DFT results

compound & system & functional & minimum Hirshfeld spin population on a single dimethylamido ligand & highest dimethylamido-group spin population (Hirshfeld) \\
\hline
gaseous ScH(NMe2)2⁺ & doublet, cation of: bis(dimethylamido)hydridoscandium & ωB97X-D3(BJ) & 0.00 & 0.95 \\